Computed values

compound & symmetry & theory & result \\
\hline
Ga2AgSc2 & #127 & HSE06 hybrid DFT & calculated band gap 0.00 eV \\
HfZrMoRh & F-43m & DFT (PBEsol) & density of states within about 0.4 eV of the Fermi level 0.816 states/eV per atom \\